Q: What does hybrid DFT (HSE06) give for mobile electrons in Sm2SCl4 (C2/c, no. 15)?
A: The Seebeck coefficient at 600 K (doping 1e+18 per cm³) is -748 μV/K, the Seebeck coefficient at 600 K (doping 1e+19 per cm³) is -550 μV/K, the Seebeck coefficient at 600 K (doping 1e+20 per cm³) is -352 μV/K and the Seebeck coefficient at 600 K (doping 1e+21 per cm³) is -161 μV/K.

Task: estimate the r²SCAN with spin–orbit coupling result for hole-type charge carriers in bismuth(III) carbonate (I2_13, no. 199).
Answer: Seebeck coefficient at 600 K (doping 1e+18 per cm³) 738 μV/K, Seebeck coefficient at 600 K (doping 1e+19 per cm³) 540 μV/K, Seebeck coefficient at 600 K (doping 1e+20 per cm³) 344 μV/K and Seebeck coefficient at 600 K (doping 1e+21 per cm³) 155 μV/K

Task: estimate the HSE06 with spin–orbit coupling result for electrons in Al2Ge2O7 (C2/c).
Answer: Seebeck coefficient at 600 K (doping 1e+18 per cm³) -466 μV/K, Seebeck coefficient at 600 K (doping 1e+19 per cm³) -271 μV/K and Seebeck coefficient at 600 K (doping 1e+20 per cm³) -105 μV/K

Task: estimate the HSE06 with spin–orbit coupling result for hole-type charge carriers in α-lithium aluminum hexahydride.
Answer: Seebeck coefficient at 600 K (doping 1e+18 per cm³) 740 μV/K, Seebeck coefficient at 600 K (doping 1e+19 per cm³) 541 μV/K, Seebeck coefficient at 600 K (doping 1e+20 per cm³) 344 μV/K and Seebeck coefficient at 600 K (doping 1e+21 per cm³) 155 μV/K

Q: What does r²SCAN with spin–orbit coupling give for mobile electrons in rock-salt cesium hydride?
A: The Seebeck coefficient at 600 K (doping 1e+18 per cm³) is -606 μV/K, the Seebeck coefficient at 600 K (doping 1e+19 per cm³) is -408 μV/K, the Seebeck coefficient at 600 K (doping 1e+20 per cm³) is -218 μV/K and the Seebeck coefficient at 600 K (doping 1e+21 per cm³) is -72 μV/K.

Task: estimate the r²SCAN with spin–orbit coupling result for mobile electrons in HgAg2GeTe2S2 (Fmm2, no. 42) (remark: The undoped crystal's own electrons and holes change the coefficient by 10 μV/K or more up to 10¹⁸ per cm³ at 300 K, up to 10¹⁹ at 600 K and up to 10²⁰ at 900 K, and the second set's often at heavier doping and lower temperature too. Those values hang on the overlap, and on giving electrons and holes the same relaxation time. r2SCAN can close a real gap. HSE06 gives these bands a gap of 0.43 eV).
Answer: Seebeck coefficient at 600 K (doping 1e+18 per cm³) -46 μV/K, Seebeck coefficient at 600 K (doping 1e+19 per cm³) -88 μV/K and Seebeck coefficient at 600 K (doping 1e+20 per cm³) -97 μV/K

Q: What does HSE06 with spin–orbit coupling give for mobile electrons in HgAgSBr (Pmma, no. 51)?
A: The Seebeck coefficient at 600 K (doping 1e+18 per cm³) is -436 μV/K, the Seebeck coefficient at 600 K (doping 1e+19 per cm³) is -243 μV/K and the Seebeck coefficient at 600 K (doping 1e+20 per cm³) is -87 μV/K.

Task: estimate the HSE06 with spin–orbit coupling result for hole-type charge carriers in Y6Ge3S14 (P3, no. 143) (remark: The holes are so heavy that they may hop rather than move in bands, which the calculation assumes).
Answer: Seebeck coefficient at 600 K (doping 1e+18 per cm³) 746 μV/K, Seebeck coefficient at 600 K (doping 1e+19 per cm³) 548 μV/K, Seebeck coefficient at 600 K (doping 1e+20 per cm³) 348 μV/K and Seebeck coefficient at 600 K (doping 1e+21 per cm³) 133 μV/K